Simulation summary

RbCd2Zn2Sb3 [No. 166]; r2SCAN+rVV10; ΔEf: -0.21 eV atom⁻¹